Simulation summary

Task: estimate the r2SCAN+rVV10 with HSE06 band edges result for triclinic In₄Sn₃O₁₂(01-1) contacted by cubic hafnium nitride (100) (remark: this method failed a lab check: a barrier's change between two metals on one substrate).
Answer: Schottky barrier Φ_n -0.57 eV and Schottky barrier Φ_p 3.35 eV

Q: What does r2SCAN with HSE06 band edges give for Cd on AlAs(001) (remark: this method failed a lab check: a barrier's change between two contacts on one III–V crystal; this method failed a lab check: a barrier's change between two nitrides or other such compounds on Si or Ge)?
A: The Schottky barrier Φ_n is 1.38 eV and the Schottky barrier Φ_p is 0.61 eV.

Task: estimate the r2SCAN+rVV10 with HSE06 band edges result for tetragonal magnesium fluoride (110) contacted by tetragonal molybdenum dioxide (101) (remark: this method failed a lab check: a barrier's change between two metals on one substrate).
Answer: Schottky barrier Φ_n 3.19 eV and Schottky barrier Φ_p 6.44 eV

Q: What does r2SCAN with HSE06 band edges give for the indium bismuthide/germanium(111) interface (remark: this method failed its lab check)?
A: The Schottky barrier Φ_n is 0.65 eV and the Schottky barrier Φ_p is 0.01 eV.

Q: What does r2SCAN with hybrid band edges give for amorphous Zr0.9Ta0.1O2.05 on AlGaAs2 (remark: a learned potential made the glass; this method failed its lab check)?
A: The electron injection barrier is 0.723 eV and the hole injection barrier is 2.984 eV.

Task: estimate the r2SCAN+rVV10 with HSE06 band edges result for the titanium(11-20)/gallium telluride monolayer contact (remark: the sheet didn't stay whole; this method failed a lab check: a barrier's change between two contacts, against spectra).
Answer: Schottky barrier Φ_n 1.201 eV and Schottky barrier Φ_p 0.922 eV

Task: estimate the r2SCAN+rVV10 with HSE06 band edges result for monoclinic tantalum pentoxide (100) contacted by orthorhombic chromium monoboride (010) (remark: this method failed a lab check: a barrier's change between two metals on one substrate).
Answer: Schottky barrier Φ_n 1.83 eV and Schottky barrier Φ_p 2.85 eV

Task: estimate the r2SCAN+rVV10 with HSE06 band edges result for orthorhombic strontium stannate (001) contacted by hexagonal molybdenum phosphide (10-10) (remark: this method failed a lab check: a barrier's change between two metals on one substrate).
Answer: Schottky barrier Φ_n -0.16 eV and Schottky barrier Φ_p 3.74 eV